Simulation summary

## InGaZnO4 in the amorphous phase, O atom (neighbours Ga at 1.86 Å (which has 4 O), Ga at 1.88 Å (4 O), Zn at 2.05 Å (5 O)), undefected host, quenched structure no. 1, broadening width 1 eV, energies corrected to reproduce the experimental peak in ZnO
r2SCAN with a full core hole results
remark: such values missed their lab check; a learned potential made the glass
O K-edge absorption onset at a cross section of 0.25 Mb: 532.15 eV
center of gravity of the O K-edge absorption from 528 to 548 eV: 538.62 eV
O K-edge NEXAFS peak position (1st of 2): 534.7 eV
photon energy of O K-edge absorption peak 2 of 2: 538.5 eV